Simulation summary

Compound  Space group  System  Functional  Remark  Result  expt.
CdLa3O  Pm-3m  -  SG4  without LO-TO splitting  highest Γ-point phonon frequency 361 1/cm  -
BaMg2Cu2  I4/mmm  +1.5% uniaxial strain along [001]  hybrid DFT (HSE06)  doubtful  energy relative to the unstrained structure 0.484 meV/atom  -
L12 PtFe3  Pm-3m  -1.5% isotropic strain within the (111) plane  SCAN  -  total magnetic moment per atom 2.3 μB/atom  unstrained PtFe3 (Cu3Au type, Pm-3m): saturation moment per atom = 2.24 μB (0 K, ordered state)
Ba2AlTaO6  Fm-3m  -  Hartree-Fock  -  V/N 13 Å³ per atom  -